{"compound": "In2AsP", "space_group": "P-4m2", "method": "r²SCAN+rVV10", "isochoric specific heat capacity (298 K) [J/(g K)]": 0.276}